DFT results

cesium niobium oxide (Cs₃NbO₄) [I4̄2m, no. 121] was studied in r2SCAN, where its average volume per atom equals 28 A^3/atom.
Within rev-vdW-DF2, Tl2Bi2Se5 [P-3m1] is found to have an average volume per atom of 28 A^3/atom.
Within M06-SX, Ac₂Cl₂SeTe [P3̄m1, no. 164] is found to have an average volume per atom of 30 A^3/atom.
Within r2SCAN, Na3Ag3Zn2NiO6 [P31m] is found to have an average volume per atom of 13 A^3/atom.